Calculated properties

TaW [Cmmm], (010) surface, 6.9 Å film
functional: vdW-DF-cx
WF: 4.52 eV

corundum-type Ti2O3 [R-3c], (0001) surface, 4.6 Å film
functional: PBEsol
WF: 3.35 eV
experimental value: Ti2O3 (R-3c): work function 3.9 eV (single crystal, (10-12) face, UHV cleaved)

tetragonal SrCo2Ge2 [I4/mmm], (101) surface, 11.2 Å slab
functional: PBEsol
WF: 4.25 eV

rutile tungsten dioxide, (110) surface, 3.5 Å slab
functional: PBEsol
WF: 5.67 eV
experimental value: WO2 (P21/c): work function 4.95 eV